Computed values

crystal	case	theory	remark	angle between the chain axis and the surface normal [deg]
clean Pt(111)	ordered monolayer of the carboxylic acid C7H5F9O2 (R-COOH → RCOO* + ½ H2, R = 1H,1H,2H,2H-perfluorohexyl), 2.5 molecules per nm², 1 per cell	rev-vdW-DF2	this kind of calculation missed its lab check; such tilts were far too large	64
clean Al(111)	ordered monolayer of the carboxylic acid C7HF5O2 (R-COOH → RCOO* + ½ H2, R = pentafluorophenyl), 2.9 molecules per nm², 1 per cell	rev-vdW-DF2	this kind of calculation missed its lab check; such tilts were far too large	22
bare monoclinic ZrO2(-111)	ordered monolayer of the thiol C7H8S (R-SH → RS* + H*, R = benzyl, H* on a surface anion), 2.25 molecules per nm², 1 per cell	rev-vdW-DF2	this kind of calculation missed its lab check; such tilts were far too large	72
clean ZrN(100)	ordered monolayer of the phosphonic acid C4H11O3P (R-PO(OH)2 → RPO3H* + ½ H2, R = butyl), 3.18 molecules per nm², 1 per cell	rev-vdW-DF2	this kind of calculation missed its lab check; such tilts were far too large	68